Calculated properties

- clean (1̄11)-oriented monoclinic HfO₂ surface, O atom (bonded to H and O, and to Hf of the surface; donating an H bond to O) of intact adsorbed H2O2, coverage 0.76 × 10¹⁴ cm⁻²: PBEsol ΔSCF on r²SCAN+rVV10 geometries (remark: its lab check passed, but had no case like this; at best metastable, as a reacted form is lower; less sure, as electrons probably drifted into a level that the hole pulls down) binding energy Eb of the oxygen 1s level with respect to the vacuum level of the surface without adsorbates (calibrated to one measured line) 538.38 eV, O 1s binding energy shift relative to the substrate peak 2.73 eV